Computed values

| Formula | Space group | Functional | Volume [Å³ per atom] |
|---|---|---|---|
| HfTa$_{2}$NbN$_{4}$ | Cmmm | PET-MAD-S 1.6 (machine-learned potential) | 10.9 |
| tetragonal magnesium orthotitanate | - | LDA | 10.4 |